{"formula": "Mn₂Co₅SiB₂", "sg": "P4/mbm", "xc": "r²SCAN", "EFG Vzz (Mn) [×10²¹ V/m²]": 2.77, "EFG asymmetry parameter η at the Mn site": 0.80, "absolute value of eQV_zz/h at the manganese nucleus [MHz]": 22.1, "highest Mn NQR frequency [MHz]": 6.04, "EFG Vzz (Si) [×10²¹ V/m²]": 1.84, "EFG asymmetry parameter η at the Si site": 0.00}
{"formula": "CsKUS₃", "sg": "C2/c", "xc": "r2SCAN+rVV10", "Cs 5p electron count per atom (filled states)": 6.0, "VBM-referenced center of mass of the occupied Cs 5p partial DOS [eV]": -8.56, "K 3p electron count per atom (filled states)": 6.0, "VBM-referenced center of mass of the occupied K 3p partial DOS [eV]": -13.90, "U 6d electron count per atom (filled states)": 2.4, "U 5f electron count per atom (filled states)": 2.8}
{"formula": "MgAu₂(SO₄)₄", "sg": "Fdd2", "xc": "r²SCAN", "electron effective mass m* [m₀]": 12.00}
{"formula": "La₄Ni₂Cu₅", "sg": "P2/m", "xc": "r²SCAN", "CIELAB lightness L*": 80, "a* coordinate in CIELAB color space": 0.00, "colour coordinate b*": 5, "CIELAB chroma C*": 5}
{"formula": "AgCo₃Pd₂Se₈", "sg": "R3m", "xc": "r²SCAN", "optical reflectivity R at 450 nm [%]": 46, "optical reflectivity R at 550 nm [%]": 48, "optical reflectivity R at 633 nm [%]": 48, "optical reflectivity R at 650 nm [%]": 48}
{"formula": "KSmTe2", "sg": "R-3m", "xc": "r2SCAN+rVV10", "electron effective mass m* [m₀]": 0.48}
{"formula": "Y2Pt3CuSi4", "sg": "P-4m2", "xc": "r²SCAN", "wavelength of the reflectance dip [nm]": 480, "reflectivity at the dip [%]": 37}
{"formula": "ZnO", "sg": "P3m1", "xc": "r2SCAN with spin–orbit coupling", "VB spin splitting [meV]": 0.00, "spin splitting of the conduction band [meV]": 0.00}
{"formula": "Ni₅RhTe₁₂", "sg": "C2/m", "xc": "r2SCAN+rVV10", "ρλ along the worst axis [×10⁻¹⁶ Ω m²]": 36.5}
{"formula": "K3Ba2PuO6", "sg": "C2/m", "xc": "r2SCAN+U", "average Bader charge of K [e]": 0.82, "average Bader charge of Ba [e]": 1.51, "average Bader charge of Pu [e]": 2.52, "average Bader charge of O [e]": -1.33}
{"formula": "FrRbBr2", "sg": "R-3m", "xc": "r2SCAN with spin–orbit coupling", "VB spin splitting [meV]": 0.00, "spin-splitting parameter α of the valence band [eV Å]": 0.00, "spin splitting of the conduction band [meV]": 0.00, "spin-splitting parameter α of the conduction band [eV Å]": 0.00}
{"formula": "YRhAl₄Ge₂", "sg": "R3̄m", "xc": "r²SCAN", "B0 [GPa]": 97}
{"formula": "Ba2HfTiO6", "sg": "Fm-3m", "xc": "r2SCAN with spin–orbit coupling", "VB spin splitting [meV]": 0.00, "spin-splitting parameter α of the valence band [eV Å]": 0.00, "ΔSO (conduction band) [eV]": 0.079, "spin splitting of the conduction band [meV]": 0.00, "spin-splitting parameter α of the conduction band [eV Å]": 0.00}
{"formula": "Y2Co5Ga4", "sg": "Fmmm", "xc": "r²SCAN", "cell volume per atom [Å³/atom]": 16}
{"formula": "Li₂GeF₆", "sg": "P321", "xc": "r²SCAN", "shortest Ge–F distance [Å]": 1.80, "shortest Li–F distance [Å]": 1.94}
{"formula": "IrBi₄", "sg": "I4₁/a", "xc": "r2SCAN+rVV10", "wavelength of the reflectance dip [nm]": 520, "reflectivity at the dip [%]": 53}